At the DFT-r2SCAN level, a Fe₃Co(011) slab in Immm (Fe termination above Fe and Co) shows a work function of 4.01 eV.

At the DFT-r2SCAN level, a Mg₂Cu(001) slab in Fddd (half a plane of Mg termination above Mg) shows a work function of 3.62 eV.

According to DFT-r2SCAN, a perovskite LiNiH₃(110) slab (half a plane of H termination above LiNiH) has a work function of 4.71 eV.

At the DFT-r2SCAN level, a Ruddlesden–Popper bilayer strontium ruthenate(103) slab in I4/mmm (O termination above Sr and RuO) shows a work function of 2.90 eV.

According to DFT-r2SCAN, a Sc₆Se₂S(010) slab in P2₁/c (Sc termination above Sc and Se) has a work function of 3.21 eV.

At the DFT-r2SCAN level, a L21 Cu₂TiIn(100) slab (half a plane of Cu termination above TiIn) shows a work function of 4.49 eV.

According to DFT-r2SCAN, a LaPdCu(0001) slab in P6̄m2 (La termination above PdCu) has a work function of 2.65 eV.

At the DFT-r2SCAN level, an InTi₄N₃(0001) slab in P6₃/mmc (In termination above Ti) shows a work function of 3.84 eV.